Simulation summary

gaseous SnH2Br2, name: dibromodihydridotin
functional: ωB97M-V//ωB97X-D3(BJ)
cation relaxation energy (E_relaxed − E_neutral geometry): -0.79 eV
energy of the optimised anion relative to the vertically formed anion: -1.51 eV

amorphous InGaZnO4 quenched at 270 K/ps, O atom (bonded to 1 In and 3 Zn at 1.89 to 2.23 Å), melt-quench model no. 1, without defects
functional: r2SCAN with semicore states
remark: such values missed their lab check; a learned potential made the glass
¹⁷O C_Q: 2.11 MHz